r2SCAN meta-GGA run on In4BiTe2 (I4_1/amd) finished: unit cell dimension a = 9.785 Å, length of lattice vector c = 9.648 Å
DFT-LDA run on TiCu9In2 (C2/m), neutral antisite Cu on the In sublattice, 36-atom supercell, referenced to the pure elements (remark: doubtful: it includes the strain energy of another functional's geometry) finished: ΔEf = 0.8 eV
r2SCAN meta-GGA run on PdNi2Si4 (R-3m) finished: unit cell dimension a = 3.670 Å, length of lattice vector c = 24.42 Å
r2SCAN meta-GGA run on SrPtAl2Si (I4mm), neutral Sr self-interstitial, cell size N_atoms = 25 finished: maximum atomic displacement in the host lattice = 0.849 Å
SevenNet-l3i5 (machine-learned potential) run on RuCo2Cu (R3m) finished: elastic modulus C44 = 40.18 GPa, Poisson's ratio (Voigt–Reuss–Hill average) = 0.365
r²SCAN+SOC run on Fr2TlRhF6 (Fm-3m), (110) surface plane, 13.1 Å thick film finished: valence band maximum below the vacuum level = 5.0 eV
GGA-PBEsol run on CaPdIn4 (P2_1/m), neutral vacancy on the In sublattice (next to 6 In), 24-atom supercell, referenced to the pure elements finished: ΔEf = 1.1 eV
PET-OMAD-S (machine-learned potential) run on InAl3As3Sb (R3m) finished: arithmetic mean of the Voigt and Reuss shear moduli = 28.78 GPa, Young's modulus (Voigt–Reuss–Hill average) = 74.10 GPa, elastic modulus C11 = 100.4 GPa, elastic modulus C12 = 38.35 GPa, elastic modulus C13 = 32.97 GPa, elastic modulus C33 = 113.7 GPa
GGA-PBEsol run on Ru6RhAl7 (P4/mmm), substitutional Mn on the Ru site (site 3 of 3), doped with 8.33% manganese finished: N(E) within ~0.4 eV of EF = 0.657 states/eV per atom, spin polarisation in the vicinity of the Fermi level = -9.54 %, net spin magnetization integrated over the cell = 3.028 Bohr magnetons, largest local magnetic moment (spin contribution) = 2.750 Bohr magnetons
HSE06 hybrid DFT run on InAl3P4 (P-4m2), substitutional Sn on the Al site (site 1 of 2), 1-in-12 replacement (remark: doubtful: the cell isn't fully relaxed) finished: computed widest band gap in the vicinity of the Fermi level = 1.841 eV, computed HOMO-LUMO gap = 0.000 eV
r²SCAN+SOC run on BaPd2Ga (P6_3/mmc), (10-10) surface plane, 11.4 Å thick film finished: surface energy per unit area = 1.1 J/m2
GGA-PBEsol run on TiMnPd6 (P4/mmm), neutral vacancy on the Pd sublattice (next to 8 Pd and 4 Ti), cell size N_atoms = 32 finished: N(E) within ~0.4 eV of EF = 0.708 states/eV per atom, spin polarisation in the vicinity of the Fermi level = 12.68 %, net spin magnetization integrated over the cell = 16.75 Bohr magnetons, largest local magnetic moment (spin contribution) = 3.871 Bohr magnetons
r2SCAN meta-GGA run on FePd3 (C2/m), substitutional Ag on the Pd site (site 3 of 3), 1-in-24 replacement finished: N(E) within ~0.4 eV of EF = 0.622 states/eV per atom, spin polarisation in the vicinity of the Fermi level = -43.20 %, net spin magnetization integrated over the cell = 34.51 Bohr magnetons, largest local magnetic moment (spin contribution) = 3.587 Bohr magnetons
SevenNet-l3i5+D3(BJ) (machine-learned potential) run on Sb2SeTe2 (P-1), neutral Sb vacancy (next to 2 Se and 4 Te), 30-atom cell, from the pure elements finished: ΔEf = 1.0 eV
HSE06 hybrid DFT run on Ca4MgAg (P4/mmm), neutral Ca self-interstitial, 24-atom supercell, referenced to the pure elements (remark: doubtful: it includes the strain energy of another functional's geometry) finished: ΔEf = 2.3 eV
r2SCAN meta-GGA run on Ti2IrRhNi2Al2 (P-4m2), neutral Al vacancy, 32-atom cell finished: N(E) within ~0.4 eV of EF = 0.720 states/eV per atom
r²SCAN+rVV10 run on Ta3MnRu2 (P4/mmm) finished: average volume per atom = 15 Å³/atom
PET-MAD-S 1.6 (machine-learned potential) run on Cd3Zn2S3Se2 (Imm2), (100) surface plane, 8.1 Å thick film finished: surface energy per unit area = 0.4 J/m2
GGA-PBEsol run on La3Zn8GaIn3 (P1), dopants on mutually distant sites (remark: doubtful: the reference from which the result counts may be unsound) finished: pair binding energy (negative = bound) = 0.007 eV
PBEsol+DMFT run on TiNb4TaC6 (P1) finished: largest lasting magnetic moment of any d shell in the paramagnetic regime = 0.089 Bohr magnetons, maximum equal-time d-shell moment = 1.656 Bohr magnetons
GGA-PBEsol run on La2PoH4 (R-3m), neutral vacancy on the Po sublattice, 49-atom supercell, referenced to the pure elements finished: ΔEf = 3.1 eV
MACE-MPA-0 (machine-learned potential) run on Mn2Fe (C2/c) finished: arithmetic mean of the Voigt and Reuss shear moduli = 102.3 GPa, Young's modulus (Voigt–Reuss–Hill average) = 270.7 GPa, Poisson's ratio (Voigt–Reuss–Hill average) = 0.323, longitudinal sound speed in the polycrystalline material = 6.734 km/s, transverse sound velocity vt of the polycrystalline aggregate = 3.445 km/s, elastic-constant Debye temperature TD = 522.4 K
HSEsol+SOC run on Pt2GeSi2 (P21/m), (010) surface, 3.6 Å film (remark: doubtful: it includes the strain energy of another functional's geometry) finished: surface energy per unit area = 1.2 J/m2
r2SCAN meta-GGA run on MnRh2Al3 (P4/mmm), (101) surface, 11.2 Å film finished: N(E) within ~0.2 eV of EF = 0.378 states/eV per atom, spin polarisation in the vicinity of the Fermi level = -11.33 %, largest local magnetic moment (spin contribution) = 3.735 Bohr magnetons
HSE06 hybrid DFT run on Zr2Co2Au (P4/mbm), (100) surface plane, 3.4 Å thick film finished: computed Eg = 0.0 eV
HSE06 hybrid DFT run on La4RuCu3 (Pmm2), substitutional Zn on the Cu site (next to 7 La and 2 Ru), 1-in-12 replacement finished: N(E) within ~0.4 eV of EF = 0.655 states/eV per atom
HSEsol run on La3MnAlS7 (P6_3) (remark: not the ground state) finished: computed widest band gap in the vicinity of the Fermi level = 2.579 eV, computed HOMO-LUMO gap = 2.579 eV, largest local magnetic moment (spin contribution) = 4.490 Bohr magnetons
DD-r²SCANH+SOC run on M-type lutetium tantalate, substitutional Ag on the Lu site, doped with 25% silver finished: computed widest band gap in the vicinity of the Fermi level = 3.684 eV, computed HOMO-LUMO gap = 2.151 eV
r²SCAN+rVV10 run on NiCu3 (C2/m), neutral interstitial O atom, 32-atom cell, Ni-rich growth conditions finished: ΔEf = 0.1 eV
MVS run on Co2HfSi2 (I4/mmm), In substituting for Hf, 20% In finished: N(E) within ~0.4 eV of EF = 0.567 states/eV per atom
HSE06+D3(BJ) run on Bi3InTe6 (Cm), substitutional Ge on the Bi site (site 3 of 3), 1-in-9 replacement (remark: doubtful: it includes the strain energy of another functional's geometry) finished: substitution energy E_sub = 0.8 eV
DFT-LDA run on Ni4Zn (I4/m), (110) surface plane, 11.7 Å thick film finished: N(E) within ~0.2 eV of EF = 1.528 states/eV per atom, spin polarisation in the vicinity of the Fermi level = -56.41 %, largest local magnetic moment (spin contribution) = 0.462 Bohr magnetons